[r2SCAN with HSE06 band edges] Zr(PO4)F (space group C2/c), Cl on O's site, site 8f at 0.16 0.01 0.41, in the growth that favours it most: defect formation energy at the valence band maximum (q = +1) = -2.48 eV, defect formation energy at the valence band maximum (q = 0) = 2.36 eV, defect formation energy at the valence band maximum (q = -1) = 6.67 eV
[DFT-HSE06] MoO7Te2(001) surface (space group P21/c, No. 14), terminated by O over MoO2, from the bulk band edges: electron affinity (EA) = 4.51 eV
[r2SCAN+rVV10] CLa8N3 (space group C2/m, No. 12): calculated band gap = 0.00 eV
[DFT-r2SCAN] gallium monoarsenide, complex formed by Zn at the Ga position and Si at the Ga position: lowest energy found at a separation of 5.67 Å relative to the nearest-neighbor pair (charge state 0) = 0.09 eV